{"compound": "a-HfO2 (6.7 OH/nm²)", "system": "reaction O-H* + HfCp(NMe2)3 → O-Hf(C5H5)(NMe2)2* + HNMe2 (HfCp(NMe2)3 = (cyclopentadienyl)tris(dimethylamido)hafnium) at a full inhibitor layer of trimethoxy(phenyl)silane (bound by SiPh(OMe)3 + H* → SiC8H11O2* + CH4O; 2.5 per nm²), less one molecule per cell,, 1.19 nm² cell, gas at 10 Pa", "method": "transition-state theory on HSE06-D3(BJ)//r2SCAN+rVV10", "remark": "not checked against measurements; a surface atom is drawn up, over an unknown barrier; an unconfirmed saddle; one patch of a glass that a learned potential made; the reference layer relaxed to a lower form; the top may be a constrained point on the way into the layer; with estimated vibrations", "Ea(from adsorbed state, 250 °C) in the Arrhenius rate law [eV]": 1.46, "log10 of the rate constant from the adsorbed state in s⁻¹ at 250 °C": -3.4, "log10(k_rev/s⁻¹) at 250 °C": 8.4, "log10 of the probability of reaction per gas-surface collision at 250 °C": -12.5}